Calculations on the (101) facet of Na16Rb7CsSb8Se32 (space group I-42m) with DFT (r2SCAN) (remark: may be polar) yield a surface energy of 0.36 J/m2.